formula  symmetry  theory  remark  result
Ta-W compound Ta6W  C2/m, #12  r2SCAN  metallic, and in good metals electrons carry most of the heat  bulk over shear modulus 2.97; longitudinal sound speed 4.27 km/s; transverse sound speed 2.06 km/s; mean sound speed 2.32 km/s; Debye temperature 265 K; minimum lattice thermal conductivity 0.69 W/(m K)
cesium barium arsenide (CsBaAs3)  C2/m, #12  r²SCAN+SOC  -  valence spin splitting 0.00 meV; valence spin splitting coefficient α 0.00 eV Å; conduction spin splitting 0.00 meV; conduction spin splitting coefficient α 0.00 eV Å
Ag2BeSiSe4  I-4  r2SCAN  -  electron mass (in the ab plane) 0.18 m_e; electron mass (along c) 0.18 m_e
Ca-Sc-Mg-Zn compound CaSc2MgZn4  R-3m, #166  r2SCAN  -  wavelength (dip in reflectance) 450 nm; reflectance (dip in reflectance) 49 %
Sr-Ca-Pd-Ag compound SrCaPdAg  Amm2, #38  r2SCAN  -  shear modulus 18.7 GPa; Young's modulus 48.6 GPa; Poisson ratio 0.30; density 5.24 g/cm³; hydrostatic bulk modulus 40.4 GPa; universal anisotropy index 0.40
strontium silver rhodium fluoride (SrAg2RhF8)  P2/m, #10  r2SCAN  -  states at the Fermi level 0.36 per eV per atom
C9H11AlO2S  P-1, #2  r²SCAN+SOC  -  valence spin splitting 0.00 meV; valence spin splitting coefficient α 0.00 eV Å; conduction spin splitting 0.00 meV; conduction spin splitting coefficient α 0.00 eV Å
potassium strontium uranium telluride (K3Sr2UTe6)  C2/m, #12  r²SCAN+rVV10 shifted to the HSE06 gap  -  refractive index at 589 nm (nearly perpendicular to the ab plane) 2.39; refractive index at 589 nm (along b) 2.40; refractive index at 589 nm (at 7° from a) 2.67
CaYAg6  Pm-3  r2SCAN  -  unscreened plasma energy of free electrons 4.02 eV; lowest plasmon 0.96 eV; width of clear window above plasmon 0.00 eV; plasmonic quality −ε1/ε2 at 633 nm 0.17; sunlight absorbed by an opaque piece 43 %; daylight through a 10 nm film 22 %
Ti-Ga compound Ti3Ga2  P4/mbm, #127  r2SCAN  -  nearest neighbours (Ga–Ga) 2.47 Å; nearest neighbours (Ti–Ga) 2.59 Å
Ba-Sr-Mg compound Ba4Sr15Mg  P4/mmm, #123  r2SCAN  -  energy of formation 0.01 eV per atom
K5AgI4  I4/mmm  r²SCAN+rVV10  -  energy of formation -1.29 eV per atom